DFT results

r²SCAN+rVV10 shifted to the HSE06 gap predicts that Ba3P4Si2 (C2/c) has a computed offset of the absorption onset above the band gap of 0.22 eV, a photon energy hν at the 10 per micron onset of direct absorption of 1.96 eV, a linear absorption coefficient (direct transitions, 589 nm) of 20 per μm and a maximum theoretical PV efficiency for a 0.5-micrometer-thick absorber (direct absorption only) of 27.2 %. DFT-r2SCAN predicts that Al6ScY5 (Immm) has a stiffness coefficient c11 of 142 GPa, a stiffness coefficient c12 of 58.8 GPa, a stiffness coefficient c13 of 1.4 GPa, a stiffness coefficient c22 of 91.3 GPa, a stiffness coefficient c23 of 56.2 GPa and a stiffness coefficient c33 of 146 GPa. DFT-r2SCAN predicts that β-Mg2P2O7 (C2/m) has a stiffness coefficient c11 of 240 GPa, a stiffness coefficient c12 of 51.6 GPa, a stiffness coefficient c13 of 83.5 GPa, a stiffness coefficient c22 of 221 GPa, a stiffness coefficient c23 of 112 GPa and a stiffness coefficient c33 of 231 GPa. DFT-r2SCAN predicts that Ag2Mo2O7 (C2/m) has an average QTAIM charge of Ag of 0.81 e, an average QTAIM charge of Mo of 2.70 e and an average QTAIM charge of O of -1.00 e. DFT-r2SCAN gives B2Br3C3Ce6 (P2/m) a bulk resistivity times mean free path along the axis where the product is largest of 253 ×10⁻¹⁶ Ω m². r²SCAN+rVV10 gives InRhCl6 (C2) an average Bader volume per In atom of 13.7 Å^3, an average Bader volume per Rh atom of 13.1 Å^3 and an average Bader volume per Cl atom of 27.6 Å^3. DFT-HSE06 predicts that Fr2LiMnO4 (Cmc2_1) has a computed electronic band gap of 3.61 eV. DFT-r2SCAN predicts that Cr3Fe4 (I4/mmm) has a Fe–Fe nearest-neighbor distance of 2.47 Å, a minimum chromium–iron bond distance d_min of 2.51 Å and a Cr–Cr nearest-neighbor distance of 2.53 Å. DFT-r2SCAN gives Sr2IrPt3Ga4 (P-4m2) an Im ε_inter at ħω = 3 eV of 7.6 and an Im ε_inter at ħω = 5 eV of 4.8. DFT-r2SCAN predicts that Cu3Ge5La2 (Ibam) has a bulk resistivity times mean free path along the axis where the product is largest of 36.3 ×10⁻¹⁶ Ω m². r²SCAN+rVV10 predicts that AgAlInSe4 (I-4) has an average QTAIM charge of Ag of 0.34 e, an average QTAIM charge of In of 1.11 e, an average QTAIM charge of Al of 2.20 e and an average QTAIM charge of Se of -0.91 e. DFT-HSE06 gives TaNb2WSe8 (Imm2) a largest magnitude of the magnetisation integrated over one Nb-centred atomic sphere of 0.56 μB, a largest magnitude of the magnetisation integrated over one W-centred atomic sphere of 0.25 μB and a largest magnitude of the magnetisation integrated over one Ta-centred atomic sphere of 0.23 μB. DFT-r2SCAN predicts that Sr2Zn3(PO4)2(TeO3)2 (P21/c) has an energy spacing of the two uppermost valence bands of 0.00 eV. DFT-r2SCAN gives MgNa2O4Si (Pc) a silicon 3p occupation number per atom of 0.9, a silicon 3p band centre (filled states only, valence band top at zero) of -3.31 eV, an oxygen 2p occupation number per atom of 5.3 and an oxygen 2p band centre (filled states only, valence band top at zero) of -1.77 eV. r²SCAN+U predicts that orthorhombic NdCoO3 (Pnma) has a mh* (∥ a) of 2.4 m₀, a hole eff. mass (b direction) of 3.7 m₀ and a c-axis hole effective mass of 6.6 m₀. r²SCAN+rVV10 predicts that At4La (P-1) has an average QTAIM charge of La of 1.76 e and an average QTAIM charge of At of -0.44 e. DFT-r2SCAN predicts that Al7Ga4La3 (C2/m) has an unscreened plasma frequency of 3.56 eV, an RMS Fermi velocity of 6.21 ×10⁵ m/s, a figure of merit ρ0λ of 25.8 ×10⁻¹⁶ Ω m², a lowest free-carrier plasma energy of 3.21 eV, a Drude plasma energy (maximum over directions) of 3.74 eV and a ρλ product along the best axis of 22.9 ×10⁻¹⁶ Ω m². DFT-r2SCAN gives AgPd5Pt4 (P4/mmm) an Ag–Ag nearest-neighbor distance of 2.77 Å, a Pd–Pd nearest-neighbor distance of 2.77 Å and a minimum palladium–platinum bond distance d_min of 2.77 Å. DFT-r2SCAN predicts that Ga3Ni4Ti2 (C2/m) has a titanium 3d occupation number per atom of 2.9, a DOS-weighted average of E − EF over occupied Ti 3d states of -2.37 eV, a nickel 3d occupation number per atom of 8.9, a DOS-weighted average of E − EF over occupied Ni 3d states of -2.30 eV, a gallium 4s occupation number per atom of 1.2 and a DOS-weighted average of E − EF over occupied Ga 4s states of -7.62 eV. r²SCAN+U predicts that F4NpO2Rb2 (C2/m) has a neptunium site moment of 0.80 μB and an oxygen site moment of -0.04 μB. DFT-r2SCAN predicts that BaS2SeV (Amm2) has a vanadium electric field gradient (Vzz) of -1.05 ×10²¹ V/m², a (Vxx − Vyy)/Vzz at the V site of 0.72, a magnitude of CQ(V) of 1.31 MHz, a highest ν_NQR(V) of 0.266 MHz, a selenium electric field gradient (Vzz) of -9.93 ×10²¹ V/m² and a (Vxx − Vyy)/Vzz at the Se site of 0.72. r²SCAN+rVV10 predicts that CsK2LaBr6 (R3) has a cesium 5p occupation number per atom of 6.0, a cesium 5p band centre (filled states only, valence band top at zero) of -6.25 eV, a potassium 3p occupation number per atom of 6.0, a potassium 3p band centre (filled states only, valence band top at zero) of -11.46 eV, a lanthanum 5d occupation number per atom of 1.6 and a lanthanum 4f occupation number per atom of 0.2. DFT-r2SCAN predicts that Ti2VIr2CuAl2 (P-4m2) has a computed band gap with SOC of 0.00 eV. DFT-r2SCAN predicts that InLa4Pt (F-43m) has a lanthanum 5d occupation number per atom of 2.2, a DOS-weighted average of E − EF over occupied La 5d states of -1.49 eV, a lanthanum 4f occupation number per atom of 0.1, a DOS-weighted average of E − EF over occupied La 4f states of -1.48 eV, a platinum 5d occupation number per atom of 8.8 and a DOS-weighted average of E − EF over occupied Pt 5d states of -3.73 eV.